Calculated properties

SiHF(ads) → SiF(ads) + H(ads) on HfSi(210) (Si termination, b < c < a setting)
functional: RPBE//rev-vdW-DF2
activation barrier relative to the adsorbed reactant: 0.49 eV

reaction Ti(CH3CH(CH3)O)3* → Ti(CH3CH(CH3)O)2* + CH3CH(CH3)O* on Si/Ti-terminated C54-TiSi2(131) (axes a < b < c)
functional: r2SCAN+rVV10//rev-vdW-DF2
remark: the same calculation in rev-vdW-DF2 missed its lab check; the barrier may be too low, as DFT didn't follow the whole path
activation barrier relative to the adsorbed reactant: 1.45 eV

the reaction N2H4* → NH2NH* + H* on Ir(111) precovered with 1.9 (EtCp) per nm², 1.61 nm² cell
functional: RPBE//rev-vdW-DF2
activation barrier relative to the adsorbed reactant: 1.02 eV
Ea,rev (from separately adsorbed products): 1.27 eV

the reaction CH3CH2OH* → CH2CH2OH* + H* on Rh(111) precovered with 9.9 F per nm², 1.01 nm² cell
functional: r2SCAN+rVV10//rev-vdW-DF2
remark: the same calculation in rev-vdW-DF2 missed its lab check on clean surfaces' barriers; the slab's lower magnetic state isn't used
activation barrier relative to the adsorbed reactant: 0.73 eV
Ea,rev (from separately adsorbed products): 0.27 eV
transition-state energy relative to that on the clean surface, both referenced to the gas phase: -0.73 eV

CH₃CH₂CHC* → CH₃CHCHC* + H* step on a η2-CuAl(001) slab with Al/Cu termination, Miller indices referred to axes b < c < a
functional: r2SCAN+rVV10//rev-vdW-DF2
remark: the same calculation in rev-vdW-DF2 missed its lab check
activation barrier relative to the adsorbed reactant: 1.24 eV

surface reaction CH₃NH₂_ads → CH₃_ads + NH₂_ads on Mo₅Si₃(110), Si termination
functional: optB88-vdW//rev-vdW-DF2
remark: the same calculation in rev-vdW-DF2 missed its lab check; only an estimate, as no saddle converged
activation barrier relative to the adsorbed reactant: 1.43 eV
ETS relative to the gas-phase reactant: 0.32 eV

reaction CoCp(CO)* → Co(CO)* + (Cp)* on Co/Si-terminated CoSi2(110)
functional: rev-vdW-DF2
remark: this method missed its lab check; the path may rise further; only an estimate, as no saddle converged
activation barrier relative to the adsorbed reactant: 1.67 eV

the reaction CH3CH(CH3)OH* → CH3CH(CH3)O* + H* on Ru(0001) precovered with 1.3 PhEt per nm², 1.59 nm² cell, PhEt: ethylbenzene
functional: rev-vdW-DF2
remark: this method missed its lab check on clean surfaces' barriers
activation barrier relative to the adsorbed reactant: 0.57 eV

dissociation of adsorbed MoO₂Cl₂ into MoO₂Cl* and Cl* on Si-terminated MoSi₂(112) (tetragonal phase) bearing 6.5 CH₃ per nm², 1.24 nm² cell
functional: RPBE//rev-vdW-DF2
remark: the surface itself rearranges; the layer rearranges into a higher form than its reference, and a lower one may exist; it may split as it lands; the layer has a lower arrangement that the search missed; may include a further rebuilding of the surface
activation barrier relative to the adsorbed reactant: 0.13 eV

reaction Al(MeCp)Cl* → Al(MeCp)* + Cl* on Al-terminated D023-ZrAl3(110)
functional: optB88-vdW//rev-vdW-DF2
remark: the same calculation in rev-vdW-DF2 missed its lab check
activation barrier relative to the adsorbed reactant: 0.14 eV

surface reaction SiH₂F_ads → SiH₂_ads + F_ads on single-crystal Pt(111)
functional: r2SCAN+rVV10//rev-vdW-DF2
remark: the same calculation in rev-vdW-DF2 missed its lab check; only an estimate, as no saddle converged; further bonds break past the saddle; the top lies below the separated reactants or products
activation barrier relative to the adsorbed reactant: 0.52 eV

elementary step MoBr₄* → MoBr₃* + Br* on NH-covered Mo(110) with 10.7 preadsorbed NH per nm², 1.12 nm² cell
functional: optB88-vdW//rev-vdW-DF2
remark: the same calculation in rev-vdW-DF2 missed its lab check on clean surfaces' barriers; an adsorbed state may be short-lived
activation barrier relative to the adsorbed reactant: 0.00 eV

reaction Ni(PF₃)₄* → Ni(PF₃)₃* + PF₃* on Al/Ni-terminated NiAl(110) precovered with 1.8 PF₃ per nm², 1.64 nm² cell
functional: rev-vdW-DF2
remark: this method missed its lab check on clean surfaces' barriers
activation barrier relative to the adsorbed reactant: 1.27 eV
ETS relative to the gas-phase reactant: 0.70 eV
transition-state energy relative to that on the clean surface, both referenced to the gas phase: -0.15 eV

Si₃H₈* → SiH₃SiH₂* + SiH₃* over CoSi(100) terminated by Co and Si, CH₂CHCH₂ precoverage 3.4 nm⁻², 1.17 nm² cell
functional: optB88-vdW//rev-vdW-DF2
remark: the same calculation in rev-vdW-DF2 missed its lab check on clean surfaces' barriers; the layer rearranges into a higher form than its reference, and a lower one may exist; it may split as it lands; the barrier may be far too high, as the path may not begin at the reactant's lowest pose; a lower path, on which other bonds change too, may exist
activation barrier relative to the adsorbed reactant: 2.42 eV

surface reaction CH₃NCCH₂_ads → CH₃N_ads + CH₂C_ads on Ni₂Al₃(10-11), Al termination
functional: r2SCAN+rVV10//rev-vdW-DF2
remark: the same calculation in rev-vdW-DF2 missed its lab check; the barrier may be far too high, as the path may not begin at the reactant's lowest pose
activation barrier relative to the adsorbed reactant: 1.60 eV
ETS relative to the gas-phase reactant: -1.80 eV

reaction Ni(iPr-dad)2* → Ni(iPr-dad)* + iPr-dad* on Ni/Si-terminated NiSi(111) precovered with 3.9 CH3 per nm², 1.54 nm² cell, iPr-dad: 1,4-diisopropyl-1,4-diazabutadiene
functional: optB88-vdW//rev-vdW-DF2
remark: the same calculation in rev-vdW-DF2 missed its lab check on clean surfaces' barriers; DFT didn't follow the whole path
activation barrier relative to the adsorbed reactant: 1.74 eV
ETS relative to the gas-phase reactant: 0.51 eV